Simulation summary

Crystal, System, Functional, Remark, Result
amorphous Al₂O₃ with 7.2 OH/nm², "reaction Ru(tmm)(CO)3 → Ru(tmm)(CO)2* + CO (Ru(tmm)(CO)3 = tricarbonyl(trimethylenemethane)ruthenium) at a full inhibitor layer of bis(dimethylamino)dimethylsilane (bound by SiMe2(NMe2)2 + H* → SiC4H12N* + C2H7N; 1.8 per nm²), 1.11 nm² surface unit cell", r2SCAN+rVV10, "not checked against measurements; from a constrained structure, not a true saddle; one patch of a glass that a learned potential made; the slab has a lower form", "ΔE‡ relative to the separated reactants 1.91 eV; activation barrier relative to the adsorbed state 2.46 eV; transition-state energy difference between the inhibited and uninhibited surfaces (inhibited − uninhibited, each at its best site) 1.12 eV"
"dehydrated surface of amorphous SiO₂ bearing strained, exposed Si centers and 1.4 free OH groups per square nanometer", "reaction MoCl5 → MoCl4* + Cl* at a full inhibitor layer of (dimethylamino)trimethylsilane (bound by SiMe3(NMe2) → SiC3H9* + C2H6N*; 0.7 per nm²), 1.45 nm² surface unit cell", rev-vdW-DF2//r2SCAN+rVV10, not checked against measurements; one patch of a glass that a learned potential made; the slab has a lower form, ΔE‡ relative to the separated reactants 0.23 eV; activation barrier relative to the adsorbed state 1.06 eV; ΔEr for forming the adsorbed products from the non-interacting reactants -1.05 eV
a-Si₃N₄ with 4.3 NH₂/nm² and 4.3 NH/nm², "reaction N-H* + MoO2Cl2 → N-MoO2Cl* + HCl at a full inhibitor layer of 2,2,6,6-tetramethyl-3,5-heptanedione (enol) (bound by Hthd + NH2* → C11H19O2* + NH3; 1.7 per nm²), 1.16 nm² surface unit cell", HSE06-D3(BJ)//r2SCAN+rVV10, "not checked against measurements; from a constrained structure, not a true saddle; its edge-sharing tetrahedra may be unusually reactive; one patch of a glass that a learned potential made; the slab has a lower form", ΔE‡ relative to the separated reactants 1.09 eV; activation barrier relative to the adsorbed state 1.56 eV
bare Ru(0001), "reaction HfI4 → HfI4* (between the inhibitors) at a full inhibitor layer of bis(dimethylamino)dimethylsilane (bound by SiMe2(NMe2)2 → SiC6H17N2* + ½ H2; 1.9 per nm²), 1.57 nm² cell", rev-vdW-DF2//r2SCAN+rVV10, "not checked against measurements; the inhibitors move aside, over an unknown barrier; the top may be a constrained point on the way into the layer", ΔE‡ relative to the separated reactants 0.39 eV; activation barrier relative to the adsorbed state 0.83 eV
clean cobalt (0001) surface, "reaction [C6H17N2Si]* + CoCp2 → C5H5* + [C6H17N2Si]Co(C5H5)* (CoCp2 = bis(cyclopentadienyl)cobalt) at a full inhibitor layer of bis(dimethylamino)dimethylsilane (bound by SiMe2(NMe2)2 → SiC6H17N2* + ½ H2; 0.7 per nm²), 1.47 nm² surface unit cell", r2SCAN+rVV10, not checked against measurements, ΔE‡ relative to the separated reactants 0.16 eV; activation barrier relative to the adsorbed state 1.18 eV; ΔEr for forming the adsorbed products from the non-interacting reactants -0.68 eV
bare TiN(100), "reaction MoCl5 → MoCl4* + Cl* at a full inhibitor layer of pivalic acid (bound by tBuCOOH → C5H9O2* + ½ H2; 3.9 per nm²), less one molecule per cell,, 1.78 nm² cell", optB88-vdW//r2SCAN+rVV10, not checked against measurements, "ΔE‡ relative to the separated reactants -0.96 eV; transition-state energy difference between the inhibited and uninhibited surfaces (inhibited − uninhibited, each at its best site) 4.11 eV"
clean tungsten (110) surface, "reaction HfCl4 → HfCl3* + Cl* at a full inhibitor layer of butyltrihydroxysilane (bound by Si(nBu)(OH)3 → SiC4H11O3* + ½ H2; 5.4 per nm²), less one molecule per cell,, 1.48 nm² surface unit cell", r2SCAN+rVV10, "not checked against measurements; the inhibitors move aside, over an unknown barrier; the reference layer relaxed to a lower form; the top may be a constrained point on the way into the layer", "ΔE‡ relative to the separated reactants 1.64 eV; transition-state energy difference between the inhibited and uninhibited surfaces (inhibited − uninhibited, each at its best site) 4.66 eV"
amorphous HfO₂ with 6.7 OH/nm², "reaction O-H* + RuO4 → O-RuO3(OH)*, 1.19 nm² surface unit cell", rev-vdW-DF2//r2SCAN+rVV10, r2SCAN+rVV10 missed its lab check on barriers; one patch of a glass that a learned potential made, ΔE‡ relative to the separated reactants 0.69 eV
clean copper (111) surface, "reaction [C5H7O2]* + HfI4 → I* + [C5H7O2]HfI3* at a full inhibitor layer of acetylacetone (enol) (bound by Hacac → C5H7O2* + ½ H2; 2.7 per nm²), 1.48 nm² surface unit cell", optB88-vdW//r2SCAN+rVV10, "not checked against measurements; from a constrained structure, not a true saddle; the top may be a constrained point on the way into the layer", ΔE‡ relative to the separated reactants -0.35 eV